Simulation summary

Ba2Gd(CO3)2F3 [Pbcn]
functional: DFT (r2SCAN)
nearest neighbours (C–O): 1.27 Å
nearest neighbours (Gd–F): 2.32 Å
nearest neighbours (Ba–F): 2.58 Å

Sr2Au3Zn [Fmmm]
functional: DFT (r2SCAN)
nearest neighbours (Au–Zn): 2.56 Å
nearest neighbours (Sr–Au): 3.31 Å

Sc3Pt2Ag3 [P-62m]
functional: DFT (r2SCAN)
nearest neighbours (Sc–Pt): 2.73 Å
nearest neighbours (Ag–Ag): 2.83 Å

TlP4N7 [Pmn21]
functional: DFT (r2SCAN)
nearest neighbours (P–N): 1.58 Å
nearest neighbours (Tl–N): 2.86 Å